| compound | system | method | remark | result |
|---|---|---|---|---|
| clean (111) facet of Cu | reaction [C4H9S]* + AlH3(NMe3) → [C4H9S]AlH3* + NMe3 (AlH3(NMe3) = trihydrido(trimethylamine)aluminium) at a full inhibitor layer of butanethiol (bound by BuSH → C4H9S* + ½ H2; 6.1 per nm²), 1.48 nm² supercell | rev-vdW-DF2//r2SCAN+rVV10 | not checked against measurements | reaction energy (from the separated reactants to the adsorbed products) 1.52 eV; reaction energy (from the separated reactants to the separated products) 1.77 eV |
| bare Ru(0001) | reaction Ru(tmm)(CO)3 → C7H5O3Ru* + H* (by C-H scission; Ru(tmm)(CO)3 = tricarbonyl(trimethylenemethane)ruthenium) at a full inhibitor layer of benzenethiol (bound by PhSH → C6H5S* + ½ H2; 1.9 per nm²), 1.57 nm² cell | r2SCAN+rVV10 | not checked against measurements; the inhibitors move aside, over an unknown barrier | reaction energy (from the separated reactants to the adsorbed products) -0.35 eV |
| amorphous HfO2 with 6.7 OH per nm² | reaction Ru(acac)3 → Ru(acac)2* + acac* (Ru(acac)3 = tris(acetylacetonato)ruthenium), 2.39 nm² cell | r2SCAN+rVV10 | not checked against measurements; one patch of a glass that a learned potential made | reaction energy (from the separated reactants to the adsorbed products) -0.92 eV |
| bare TiN(100) | reaction [C6H6N]* + Si2Cl6 → Cl* + [C6H6N]Si(SiCl3)Cl2 at a full inhibitor layer of aniline (bound by aniline → C6H6N* + ½ H2; 4.5 per nm²), 1.78 nm² cell | optB88-vdW//r2SCAN+rVV10 | not checked against measurements; its electronic state is in doubt; other bonds change too | reaction energy (from the separated reactants to the adsorbed products) -0.83 eV |
| Si0.5Ge0.5(100), with OH on each dimer's Si and H on its Ge, on alternate sides of the row | reaction Ge-H* + MoCl5 → Ge-MoCl4* + HCl, 1.22 nm² cell | HSE06-D3(BJ)//r2SCAN+rVV10 | not checked against measurements; one random arrangement of the alloy | reaction energy (from the separated reactants to the separated products) -1.43 eV |
| amorphous MoO3 with 4.1 OH per nm² (a model of molybdenum's native oxide), carrying the product of O-H* + MoO2(acac)2 → O-MoO2(acac)* + Hacac | reaction MoO2(acac)* + H2 → (MoO2(acac)·H2)* (with its H-H bond parted), 1.46 nm² supercell | rev-vdW-DF2//r2SCAN+rVV10 | not checked against measurements; one patch of a glass that a learned potential made; the precursor's own reaction is doubtful | reaction energy (from the separated reactants to the adsorbed products) -0.11 eV |
| bare Pt(111) | reaction Ru(EtCp)(NC4H4) → Ru(NC4H4)* + EtCp* (Ru(EtCp)(NC4H4) = (ethylcyclopentadienyl)(pyrrolyl)ruthenium), 1.07 nm² cell | r2SCAN+rVV10 | not checked against measurements; its electronic state is in doubt | reaction energy (from the separated reactants to the adsorbed products) -2.86 eV |
| (0001)-oriented β-Si3N4 surface exposing 6.0 Si-H sites/nm² and 6.0 NH sites/nm² | reaction N-H* + Hf(NMe2)4 → N-Hf(NMe2)3* + HNMe2 (Hf(NMe2)4 = tetrakis(dimethylamido)hafnium), 1.50 nm² supercell | r2SCAN+rVV10 | not checked against measurements | reaction energy (from the separated reactants to the separated products) -0.30 eV; reaction energy (from the separated reactants to the separated products, with the surface annealed) -0.64 eV |
| OH-terminated disordered RuO2 layer on Ru(0001) at 3.8 OH/nm², modelling native ruthenium oxide | reaction O-H* + MoO2Br2 → O-MoO2Br* + HBr, 1.57 nm² supercell | RPBE//r2SCAN+rVV10 | not checked against measurements; its electronic state is in doubt; one patch of a glass that a learned potential made; the product isn't quite the equation's | reaction energy (from the separated reactants to the adsorbed products) 0.74 eV; reaction energy (from the separated reactants to the separated products) 0.74 eV |
| clean (110) facet of W | reaction Si(OH)(OtBu)3 → Si(OH)(OtBu)2* + OtBu* (Si(OH)(OtBu)3 = tris(tert-butoxy)(hydroxy)silane) at a full inhibitor layer of aniline (bound by aniline → C6H6N* + ½ H2; 2.7 per nm²), less one molecule per cell,, 1.48 nm² supercell | rev-vdW-DF2//r2SCAN+rVV10 | not checked against measurements | reaction energy (from the separated reactants to the adsorbed products) 0.47 eV |
| Mo(110)-(2×1)-O (0.5 ML, threefold hollow sites) | reaction Hf(NMe2)4 → C8H23HfN4* + H* (by C-H scission, on the surface's metal atoms; Hf(NMe2)4 = tetrakis(dimethylamido)hafnium) at a full inhibitor layer of butanethiol (bound by BuSH → C4H9S* + ½ H2; 5.0 per nm²), less one molecule per cell,, 1.82 nm² supercell | r2SCAN+rVV10 | not checked against measurements; a product has no bond to the surface, and might desorb; the inhibitors move aside, over an unknown barrier; the reference layer relaxed to a lower form | reaction energy (from the separated reactants to the adsorbed products) 0.45 eV |
| amorphous SiO2 with 4.1 OH per 100 Å² of surface | reaction O-[C3H9Si]* + Si(NCO)4 → O-Si(NCO)3* + [C3H9Si]NCO at a full inhibitor layer of (dimethylamino)trimethylsilane (bound by SiMe3(NMe2) + H* → SiC3H9* + C2H7N; 2.8 per nm²), 1.45 nm² supercell | rev-vdW-DF2//r2SCAN+rVV10 | not checked against measurements; one patch of a glass that a learned potential made; the slab has a lower form | reaction energy (from the separated reactants to the adsorbed products) -0.53 eV |
| clean (0001) facet of Co | reaction Ru(acac)2(CO)2 → C12H13O6Ru* + H* (by C-H scission; Ru(acac)2(CO)2 = bis(acetylacetonato)dicarbonylruthenium), 1.47 nm² supercell | RPBE//r2SCAN+rVV10 | not checked against measurements | reaction energy (from the separated reactants to the adsorbed products, with the surface annealed) 1.33 eV |
| pristine cubic TaN(100), distorted | reaction Ta(NMe2)5 → Ta(NMe2)4* + NMe2* (Ta(NMe2)5 = pentakis(dimethylamido)tantalum) at a full inhibitor layer of aniline (bound by aniline → C6H6N* + ½ H2; 3.9 per nm²), less one molecule per cell,, 1.54 nm² supercell | r2SCAN+rVV10 | not checked against measurements; a product has no bond to the surface, and might desorb; its electronic state is in doubt; the ideal slab's distortion is peculiar to this cell | reaction energy (from the separated reactants to the adsorbed products) -0.30 eV |
| H–Si(110) (every top-layer Si singly H-terminated) | reaction Si-H* + HfCl4 → Si-HfCl3* + HCl, 1.25 nm² supercell | r2SCAN+rVV10 | not checked against measurements | reaction energy (from the separated reactants to the adsorbed products) 1.42 eV; reaction energy (from the separated reactants to the separated products) 1.62 eV; desorption energy of the gaseous product 0.20 eV |
| amorphous Al2O3 with 7.2 OH per nm² | reaction O-H* + MoCl5 → O-MoCl4* + HCl at a full inhibitor layer of 1,2-ethanedithiol (bound by ethanedithiol + OH* → C2H5S2* + H2O; 2.7 per nm²), 1.11 nm² cell | rev-vdW-DF2//r2SCAN+rVV10 | not checked against measurements; one patch of a glass that a learned potential made; the slab has a lower form | reaction energy (from the separated reactants to the adsorbed products) 0.28 eV |